Simulation summary

A neutral vacancy on the Au sublattice (14-fold site) in CaPd2Au10 [P-1] (pure-element reservoirs, 26-atom supercell) was studied in PBEsol, where its E_f equals 0.8 eV.
Within r2SCAN+SOC, a neutral H interstitial in Hf3ZrC4 [P4/mmm] (32-atom cell, from the pure elements) (remark: doubtful: it includes the strain energy of another functional's geometry) is found to have an E_f of 0.8 eV.
Within PBEsol, a neutral vacancy on the Cd sublattice (next to 2 S and 2 Se) in Pb2Cd2SSe3 [P1] (pure-element reservoirs, 32-atom supercell) is found to have an E_f of 2.9 eV.
Within PET-OMat-S (machine-learned potential), a neutral vacancy on the Li sublattice in LiCuAl2Se4 [I-42m] (pure-element reservoirs, 32-atom supercell) is found to have an E_f of 2.1 eV.
A neutral vacancy on the Cu sublattice in CuAuF5 [C2/c] (pure-element reservoirs, 28-atom supercell) was studied in r2SCAN+rVV10 (remark: doubtful), where its E_f equals 5.1 eV.
A neutral vacancy on the As sublattice in La8As3P3N [R-3m] (pure-element reservoirs, 30-atom supercell) was studied in LDA (remark: doubtful: it includes the strain energy of another functional's geometry), where its E_f equals 3.5 eV.
A neutral vacancy on the Cu sublattice (next to 12 Cu) in AgCu9 [P4/m] (Cu-rich environment, 30 atoms per supercell) was studied in SOGGA (remark: doubtful: it includes the strain energy of another functional's geometry), where its E_f equals 1.5 eV.
Within PBEsol, a neutral O vacancy (site 1 of 4) in sigma-Ni2P2O7 [P21/c] (44-atom cell, from the pure elements) (remark: not the ground state) is found to have an E_f of 3.7 eV.